At the PBEsol level, Rb2TeBr4I2 (I4/m) shows a hole mass (harmonic mean over directions) of 1.075 m_e, a shear modulus (Hill average) of 4.58 GPa, a Young's modulus (Hill average) of 12.05 GPa, an elastic constant C11 of 17.57 GPa, an elastic constant C12 of 4.76 GPa and an elastic constant C13 of 9.01 GPa.

According to r²SCAN, InAl2PSb2 (Imm2) has a hole mass (harmonic mean over directions) of 0.195 m_e, a shear modulus (Hill average) of 33.44 GPa, a Young's modulus (Hill average) of 84.55 GPa, a Poisson's ratio (Hill average) of 0.264, a longitudinal speed of sound in a polycrystal of 4.874 km/s and a transverse speed of sound in a polycrystal of 2.759 km/s.

At the PBEsol level, rhombohedral Y2ScAlO6 (R-3, no. 148) shows a hole mass (harmonic mean over directions) of 0.974 m_e, a shear modulus (Hill average) of 79.84 GPa, a Young's modulus (Hill average) of 204.5 GPa, an elastic constant C11 of 337.6 GPa and an elastic constant C12 of 139.1 GPa.

According to r²SCAN+D3(BJ), monoclinic H6InGaN2F6 (Cm, no. 8) (remark: doubtful) has a hole mass (harmonic mean over directions) of 4.301 m_e.

At the PBEsol level, B4P3As (I-42m) (remark: doubtful: it relaxed to a cell whose proportions differ from the given one's by over 8%) shows a hole mass (harmonic mean over directions) of 0.276 m_e.

At the N12-SX level, monoclinic Al2Se5 (C2/m, no. 12) (remark: doubtful) shows a hole mass (harmonic mean over directions) of 0.844 m_e.

According to r²SCAN, orthorhombic SrCaSe2S2 (Pnc2, no. 30) has a hole mass (harmonic mean over directions) of 0.478 m_e, a shear modulus (Hill average) of 31.24 GPa, a Young's modulus (Hill average) of 77.99 GPa, an energy of mixing from SrCaSe4 and SrCaS4 in the P4/nbm structure of 16.71 meV/atom, a Poisson's ratio (Hill average) of 0.248 and a longitudinal speed of sound in a polycrystal of 4.845 km/s.

According to r²SCAN+D3(BJ), monoclinic Sc2Sb2SeS5 (Pm, no. 6) has a hole mass (harmonic mean over directions) of 0.625 m_e and an energy of mixing from ScSbSe3 and ScSbS3 in the P21/m structure of -0.401 meV/atom.

According to PBEsol, rhombohedral Rh4P4Se3S (R3, no. 146) has a hole mass (harmonic mean over directions) of 0.375 m_e, a median energy of the optical transitions of 3.140 eV and an energy of mixing from RhPSe and RhPS in the P213 structure of 10.28 meV/atom.

At the LAK level, tetragonal K4AgAuBr10 (P4mm, no. 99) shows a hole mass (harmonic mean over directions) of 0.374 m_e.

According to rVV10, a freestanding sheet of rhombohedral InGaSTe (R3m, no. 160) (thickness of 2 layers) has a hole mass (harmonic mean over directions) of 1.858 m_e.

At the r²SCAN level, a freestanding sheet of monoclinic SnSe (tin(II) selenide) (P21/m, no. 11) (thickness of 4 layers) (remark: doubtful: the cells may differ in a second way, such as a distortion that only some of them made, so their differences needn't come from the stated change) shows a hole mass (harmonic mean over directions) of 0.155 m_e.